DFT results

C2NbSi (P3m1), under biaxial strain of +1% in the (0001) plane
functional: GGA-PBEsol
electronic density of states near the Fermi level (within about 0.2 eV): 0.349 states/eV per atom
strain energy E_s: 2.272 meV atom⁻¹
average in-plane stress (σ_xx + σ_yy)/2 (tensile > 0): 3.396 GPa

CsCl-type RuSi (Pm-3m), at a pressure of 3 GPa
functional: GGA-PBE
electronic density of states near the Fermi level (within about 0.2 eV): 0.130 states/eV per atom